Formula, System, Theory, Remark, Nuclear quadrupole coupling constant C_Q of ¹⁷O [MHz], EFG tensor asymmetry
amorphous InGaZnO4 of low density (5.53 g/cm³), "O atom (bonded to 2 In and 1 Ga; 3.18 Å from the defect) at interstitial H (charge +1; as a hydroxyl; nearest metals Ga at 2.4 Å, Ga at 2.5 Å, In at 2.7 Å, Ga at 2.8 Å and In at 3.5 Å)", DFT-r2SCAN, such values missed their lab check; a learned potential made the glass, 4.36, 0.52